First-principles data

r2SCAN on r2SCAN+rVV10 geometries run on dehydrated amorphous SiO2 surface exposing strained silicon atoms and bearing 1.4 free OH groups per square nanometer, reacted 3-hexyne (inserted into a surface Si-O bond), θ = 0.69 nm⁻² (remark: one small patch, and a learned potential made the glass; the surface is metastable, as it has a lower form; other products may be lower) finished: change in the vacuum energy level from the adsorbate-free to the adsorbate-covered surface = -0.51 eV
r2SCAN on r2SCAN+rVV10 geometries run on amorphous Al2O3 with 7.2 OH groups/nm², intact adsorbed SF4, θ = 0.90 nm⁻² (remark: one small patch, and a learned potential made the glass; the surface is metastable, as it has a lower form; partly dissociated, with a bond stretched by over 18%; at best metastable, as a reacted form is lower) finished: change in the vacuum energy level from the adsorbate-free to the adsorbate-covered surface = -0.48 eV
r2SCAN on r2SCAN+rVV10 geometries run on β-Si3N4 (0001) with surface densities of 6.0 nm⁻² for NH2 and 6.0 nm⁻² for NH, intact adsorbed ZrCl4, θ = 0.67 nm⁻² finished: change in the vacuum energy level from the adsorbate-free to the adsorbate-covered surface = 1.30 eV
r2SCAN on r2SCAN+rVV10 geometries run on bare Si(100), with buckled dimers (p(2×2)), reacted SiH3(NMe2) (split into SiH3 (on Si) and C2H6N (on Si)), coverage 0.85 per nm² (remark: other products may be lower) finished: change in the vacuum energy level from the adsorbate-free to the adsorbate-covered surface = -0.41 eV
r2SCAN on r2SCAN+rVV10 geometries run on hydroxyl-covered monoclinic HfO2(-111) with OH densities of 2.3 nm⁻² (terminal) and 2.3 nm⁻² (bridging), intact adsorbed Si2Cl6, θ = 0.76 nm⁻² (remark: partly dissociated, with a bond stretched by over 18%; at best metastable, as a reacted form is lower) finished: change in the vacuum energy level from the adsorbate-free to the adsorbate-covered surface = 0.75 eV
r2SCAN on r2SCAN+rVV10 geometries run on (100)-oriented Si0.5Ge0.5 in the 2×1 dimer reconstruction with one chemisorbed H at every dimer atom, reacted SiH2 (inserted into a surface Ge-Si bond), θ = 0.82 nm⁻² (remark: one random arrangement of the alloy; other products may be lower) finished: change in the vacuum energy level from the adsorbate-free to the adsorbate-covered surface = -0.01 eV
r2SCAN on r2SCAN+rVV10 geometries run on InGaZnO4 (amorphous, bare surface), reacted AlMe3 (split into C2H6Al (on O and Zn) and CH3 (on In)), θ = 0.86 nm⁻² (remark: one small patch, and a learned potential made the glass; other products may be lower) finished: change in the vacuum energy level from the adsorbate-free to the adsorbate-covered surface = -0.63 eV
r2SCAN on r2SCAN+rVV10 geometries run on hydroxylated wurtzite ZnO(0001) (5.6 bridging OH/nm²), reacted EtSH (split into C2H5S (on Zn) and H (on O)), θ = 0.92 nm⁻² (remark: the slab has an unscreened polarization field; other products may be lower) finished: change in the vacuum energy level from the adsorbate-free to the adsorbate-covered surface = 0.68 eV
r2SCAN on r2SCAN+rVV10 geometries run on bare monoclinic ZrO2(-111), reacted WF6 (split into F5W (on O and Zr) and F (on Zr)), coverage 0.75 per nm² (remark: other products may be lower) finished: change in the vacuum energy level from the adsorbate-free to the adsorbate-covered surface = 1.05 eV
r2SCAN on r2SCAN+rVV10 geometries run on TiO2(001) (anatase, hydroxylated, terminal OH at 4.7 nm⁻²), adsorbed product of the step O-Ti(OiPr)3* + O3 → O-Ti(OiPr)2(OCMe2-OOOH)* (earlier: Ti(OiPr)4 binds at O-H and loses OiPr as iPrOH), θ = 0.78 nm⁻² (remark: the real surface's full reconstruction is left out; the product may have lower forms) finished: change in the vacuum energy level from the adsorbate-free to the adsorbate-covered surface = -0.51 eV